Task: estimate the PBEsol+DMFT result for AgNi3Sn3 (Cm).
Answer: maximum long-time d-shell magnetic moment in the paramagnetic phase 0.050 μ_B, largest instantaneous d-shell moment m_inst 0.961 μ_B and mass enhancement factor 1.208

Q: What does PBEsol+DMFT give for tetragonal MgCoO2 (P4/mmm) (remark: not the ground state)?
A: The maximum long-time d-shell magnetic moment in the paramagnetic phase is 2.862 μ_B and the largest instantaneous d-shell moment m_inst is 2.884 μ_B.

Task: estimate the PBEsol+DMFT result for V3CP (Cmcm) (-0.5% biaxial strain in the (001) plane).
Answer: maximum long-time d-shell magnetic moment in the paramagnetic phase 0.166 μ_B, largest instantaneous d-shell moment m_inst 1.813 μ_B and mass enhancement factor 1.230

Task: estimate the PBEsol+DMFT result for Ta4VFe3 (I4/mmm).
Answer: maximum long-time d-shell magnetic moment in the paramagnetic phase 0.752 μ_B, largest instantaneous d-shell moment m_inst 1.811 μ_B and mass enhancement factor 1.704

Q: What does PBEsol+DMFT give for Ti2V2SSe7 (P3m1)?
A: The maximum long-time d-shell magnetic moment in the paramagnetic phase is 0.630 μ_B, the largest instantaneous d-shell moment m_inst is 1.880 μ_B and the mass enhancement factor is 1.623.

Q: What does PBEsol+DMFT give for rhombohedral MnRu2Li (R-3m) (under 9 GPa pressure)?
A: The maximum long-time d-shell magnetic moment in the paramagnetic phase is 1.179 μ_B, the largest instantaneous d-shell moment m_inst is 2.302 μ_B and the mass enhancement factor is 1.927.

Q: What does PBEsol+DMFT give for monoclinic MnNi2 (C2/m)?
A: The maximum long-time d-shell magnetic moment in the paramagnetic phase is 3.284 μ_B and the largest instantaneous d-shell moment m_inst is 3.504 μ_B.

Q: What does PBEsol+DMFT give for cubic HfFe4Pd (F-43m)?
A: The maximum long-time d-shell magnetic moment in the paramagnetic phase is 1.567 μ_B, the largest instantaneous d-shell moment m_inst is 2.265 μ_B and the mass enhancement factor is 3.603.

Task: estimate the PBEsol+DMFT result for Sr2FeNbO6 (C2/m) (+2.4% uniaxial strain along [010], other dimensions held) (remark: not the ground state).
Answer: maximum long-time d-shell magnetic moment in the paramagnetic phase 4.691 μ_B and largest instantaneous d-shell moment m_inst 4.720 μ_B

Q: What does PBEsol+DMFT give for PtVMoS6 (Cm)?
A: The maximum long-time d-shell magnetic moment in the paramagnetic phase is 0.193 μ_B, the largest instantaneous d-shell moment m_inst is 1.781 μ_B and the mass enhancement factor is 1.136.

Q: What does PBEsol+DMFT give for hexagonal YNi2Ga (P63/mmc) (-3% biaxial strain parallel to (0001))?
A: The maximum long-time d-shell magnetic moment in the paramagnetic phase is 0.038 μ_B, the largest instantaneous d-shell moment m_inst is 0.985 μ_B and the mass enhancement factor is 1.144.

Task: estimate the PBEsol+DMFT result for trigonal Ba3NbFe2S9 (P-3m1) (under 1 GPa pressure).
Answer: maximum long-time d-shell magnetic moment in the paramagnetic phase 2.815 μ_B and largest instantaneous d-shell moment m_inst 3.016 μ_B

Q: What does PBEsol+DMFT give for rhombohedral Co4NiVS8 (R3m)?
A: The maximum long-time d-shell magnetic moment in the paramagnetic phase is 0.973 μ_B, the largest instantaneous d-shell moment m_inst is 1.772 μ_B and the mass enhancement factor is 1.831.

Task: estimate the PBEsol+DMFT result for monoclinic Ta3NbO5 (Cm) (in the unit cell of Ta3NbN5).
Answer: maximum long-time d-shell magnetic moment in the paramagnetic phase 0.075 μ_B, largest instantaneous d-shell moment m_inst 1.536 μ_B and mass enhancement factor 1.022

Q: What does PBEsol+DMFT give for rhombohedral MnCo4In3 (R-3m) (+1% biaxial strain parallel to (0001))?
A: The maximum long-time d-shell magnetic moment in the paramagnetic phase is 3.618 μ_B and the largest instantaneous d-shell moment m_inst is 3.763 μ_B.

Task: estimate the PBEsol+DMFT result for Sr2Fe4GeP3 (Amm2) (+1.5% shear strain between [100] and [010]).
Answer: maximum long-time d-shell magnetic moment in the paramagnetic phase 0.248 μ_B, largest instantaneous d-shell moment m_inst 1.707 μ_B and mass enhancement factor 1.366

Q: What does PBEsol+DMFT give for tetragonal CoNi4Fe3 (I4/mmm)?
A: The maximum long-time d-shell magnetic moment in the paramagnetic phase is 2.277 μ_B and the largest instantaneous d-shell moment m_inst is 2.595 μ_B.

Q: What does PBEsol+DMFT give for rhombohedral VS2H (R3m)?
A: The maximum long-time d-shell magnetic moment in the paramagnetic phase is 0.070 μ_B and the largest instantaneous d-shell moment m_inst is 1.722 μ_B.

Task: estimate the PBEsol+DMFT result for hexagonal Fe2Cu3Ge (P63/mmc).
Answer: maximum long-time d-shell magnetic moment in the paramagnetic phase 2.321 μ_B and largest instantaneous d-shell moment m_inst 2.610 μ_B

Task: estimate the PBEsol+DMFT result for monoclinic VRe (P21/m) ([010]–[100] shear strain: +4.5%).
Answer: maximum long-time d-shell magnetic moment in the paramagnetic phase 0.099 μ_B, largest instantaneous d-shell moment m_inst 1.802 μ_B and mass enhancement factor 1.139

Task: estimate the PBEsol+DMFT result for hexagonal Co2Al (P63/mmc).
Answer: maximum long-time d-shell magnetic moment in the paramagnetic phase 0.708 μ_B, largest instantaneous d-shell moment m_inst 1.537 μ_B and mass enhancement factor 1.965

Task: estimate the PBEsol+DMFT result for Co2Pd6Ni (Fmmm) (+0.75% biaxial strain in the (001) plane).
Answer: maximum long-time d-shell magnetic moment in the paramagnetic phase 1.900 μ_B and largest instantaneous d-shell moment m_inst 2.008 μ_B

Q: What does PBEsol+DMFT give for Hf3Zr3CoBi2 (P-62m)?
A: The maximum long-time d-shell magnetic moment in the paramagnetic phase is 0.122 μ_B, the largest instantaneous d-shell moment m_inst is 1.450 μ_B and the mass enhancement factor is 1.054.

Q: What does PBEsol+DMFT give for tetragonal Tl2MnSnTe4 (I-42m) (-1% biaxial strain parallel to (001))?
A: The maximum long-time d-shell magnetic moment in the paramagnetic phase is 4.800 μ_B and the largest instantaneous d-shell moment m_inst is 4.821 μ_B.

Task: estimate the PBEsol+DMFT result for trigonal Cr2NbWN4 (P3m1) (-0.8% biaxial strain parallel to (0001)).
Answer: maximum long-time d-shell magnetic moment in the paramagnetic phase 0.582 μ_B, largest instantaneous d-shell moment m_inst 2.018 μ_B and mass enhancement factor 1.351

Task: estimate the PBEsol+DMFT result for orthorhombic MgCoCuZn (Pmmm).
Answer: maximum long-time d-shell magnetic moment in the paramagnetic phase 0.340 μ_B, largest instantaneous d-shell moment m_inst 1.327 μ_B and mass enhancement factor 1.572

Q: What does PBEsol+DMFT give for CsCrTe2 (R3m) (at 1.5 GPa)?
A: The maximum long-time d-shell magnetic moment in the paramagnetic phase is 3.350 μ_B and the largest instantaneous d-shell moment m_inst is 3.552 μ_B.

Q: What does PBEsol+DMFT give for trigonal Ta2VSnSe8 (P3m1) (-3% strain along the [11-20] axis, no transverse cell relaxation)?
A: The maximum long-time d-shell magnetic moment in the paramagnetic phase is 1.129 μ_B, the largest instantaneous d-shell moment m_inst is 2.109 μ_B and the mass enhancement factor is 1.655.

Task: estimate the PBEsol+DMFT result for monoclinic La2Mo2C3 (C2/m) (+3% biaxial strain parallel to (100)).
Answer: maximum long-time d-shell magnetic moment in the paramagnetic phase 0.098 μ_B, largest instantaneous d-shell moment m_inst 1.740 μ_B and mass enhancement factor 1.065

Task: estimate the PBEsol+DMFT result for monoclinic MnS5F (C2).
Answer: maximum long-time d-shell magnetic moment in the paramagnetic phase 4.212 μ_B and largest instantaneous d-shell moment m_inst 4.299 μ_B

Task: estimate the PBEsol+DMFT result for orthorhombic ScCoSiC (Pmc21).
Answer: maximum long-time d-shell magnetic moment in the paramagnetic phase 0.180 μ_B, largest instantaneous d-shell moment m_inst 1.404 μ_B and mass enhancement factor 1.249

Task: estimate the PBEsol+DMFT result for ZrCo3Al2 (P4/mmm).
Answer: maximum long-time d-shell magnetic moment in the paramagnetic phase 0.184 μ_B, largest instantaneous d-shell moment m_inst 1.399 μ_B and mass enhancement factor 1.365